Computed values

When a nickel-for-silicon substitution (site 2 of 2) in YSi₃ (I4/mmm, no. 139) (1 in 24) is calculated with r2SCAN, the unit cell dimension a is 7.198 Å, the cell length c is 10.79 Å, the average bond length at the dopant site (5 nearest neighbors) is 2.401 Å and the relative change in volume per atom is -1.002 %. When Ga substituting for Mg (site 4 of 4) in Mg2SeTe (Cm) (1 in 16) is calculated with HSE06, the unit cell dimension a is 14.54 Å, the unit cell dimension b is 4.415 Å, the cell length c is 7.591 Å, the average bond length at the dopant site (4 nearest neighbors) is 2.705 Å and the relative change in volume per atom is 0.498 %. When PdAg₅Sn₂ (P3m1, no. 156) is calculated with PBEsol, the unit cell dimension a is 3.064 Å and the cell length c is 18.11 Å. When a tin-for-germanium substitution in CuInGeO₄ (Cc, no. 9) (1 in 4) is calculated with r2SCAN, the unit cell dimension a is 6.597 Å, the unit cell dimension b is 10.36 Å, the cell length c is 6.310 Å, the average bond length at the dopant site (4 nearest neighbors) is 1.980 Å and the relative change in volume per atom is 1.326 %.